Computed values

1. amorphous InGaZnO4 quenched at 3 K/ps, O atom (bonded to 2 In and 1 Ga; 2.97 Å from the defect) at interstitial H (charge -1; as a hydroxyl; nearest metals In at 2.3 Å, Ga at 2.5 Å, In at 2.5 Å, Ga at 2.8 Å and Zn at 3.0 Å): r2SCAN (remark: such values missed their lab check; a learned potential made the glass; metals trap two of the electrons, and in HSE06 such forms are almost never as stable as charge +1) nuclear quadrupole coupling constant C_Q of ¹⁷O 4.86 MHz, quadrupole asymmetry parameter η 0.69